DFT results

KLiBi2O6 (R32) / WC (remark: doubtful: it includes the strain energy of another functional's geometry) / ΔE_mix vs. R3̄c LiBiO₃ and R3̄c KBiO₃ 66.41 meV per atom